Computed values

A Ga atom (bonded to 4 O and 1 H; to 5 O without the defect; 1.81 Å from the defect) at an O vacancy with one H 2.6 Å away (charge -1; as H on metal; the missing O was bonded to 4 Ga; the metals nearest to the vacant site are Ga at 1.5 Å, Ga at 1.8 Å, Ga at 2.3 Å, Ga at 2.3 Å and Ga at 3.3 Å) in Ga₂O₃ in the amorphous phase was studied in r²SCAN (remark: not checked against measurements; a learned potential made the glass; metals trap two of the electrons; without the cell's charged background, about 0.2 eV higher per unit of positive charge; with the core hole its sign may differ), where its Ga 1s binding energy shift without final-state effects, relative to the Ga average in the defect-free film equals 0.01 eV and its initial-state chemical shift of the Ga 1s XPS binding energy from the same atom's defect-free value equals -0.07 eV.
A Ga atom (bonded to 4 O; 3.91 Å from the defect) at an O vacancy (charge 0; the missing O was bonded to 2 Ga and 1 Zn; nearest metals Ga at 1.7 Å, Zn at 1.7 Å, Ga at 2.4 Å, Ga at 3.2 Å and Ga at 3.5 Å) in amorphous oxide of Ga and Zn in the atomic ratio 2:1 was studied in r²SCAN (remark: not checked against measurements; a learned potential made the glass; with the core hole its sign may differ), where its Ga 1s binding energy shift without final-state effects, relative to the Ga average in the defect-free film equals 0.10 eV and its initial-state chemical shift of the Ga 1s XPS binding energy from the same atom's defect-free value equals -0.03 eV.
Within r²SCAN, a Ga atom (bonded to 4 O; 3.87 Å from the defect) at interstitial H (charge -1; as H on metal; nearest metals Ga at 1.5 Å, In at 2.5 Å, Ga at 2.8 Å, Ga at 2.9 Å and Ga at 3.2 Å) in amorphous oxide of In and Ga in the atomic ratio 1:5 (remark: not checked against measurements; a learned potential made the glass; usually not the lowest form at this charge; without the cell's charged background, about 0.2 eV higher per unit of positive charge; with the core hole its sign may differ) is found to have a Ga 1s binding energy shift without final-state effects, relative to the Ga average in the defect-free film of -0.26 eV and an initial-state chemical shift of the Ga 1s XPS binding energy from the same atom's defect-free value of -0.29 eV.
Within r²SCAN, a Ga atom (bonded to 5 O; to 6 O without the defect; 3.89 Å from the defect) at an O vacancy (charge +2; the missing O was bonded to 3 Ga; nearest metals Ga at 1.7 Å, Ga at 2.4 Å, Ga at 2.7 Å, Ga at 2.9 Å and Ga at 3.2 Å) in amorphous oxide of Ga and Zn in the atomic ratio 5:1 (remark: not checked against measurements; a learned potential made the glass; without the cell's charged background, about 0.2 eV higher per unit of positive charge; with the core hole its sign may differ) is found to have a Ga 1s binding energy shift without final-state effects, relative to the Ga average in the defect-free film of -0.37 eV and an initial-state chemical shift of the Ga 1s XPS binding energy from the same atom's defect-free value of 0.22 eV.